Calculated properties

formula & system & theory & remark & quadrupole coupling C_Q of ¹⁷O [MHz] & field-gradient asymmetry η \\
\hline
amorphous InGaZnO$_{4}$ with a low mass density of 4.75 g cm⁻³ & O atom (bonded to 1 In and 2 Zn; 3.38 Å from the defect) at an O vacancy holding one H (charge -1; as H on metal; the missing O was bonded to 2 In and 1 Zn; nearest metals In at 2.1 Å, In at 2.1 Å, Zn at 2.2 Å, Zn at 2.7 Å and Zn at 3.6 Å) & r2SCAN meta-GGA & such values missed their lab check; a learned potential made the glass; metals trap two of the electrons, and in HSE06 such forms are almost never as stable as charge +1 & 5.45 & 0.64 \\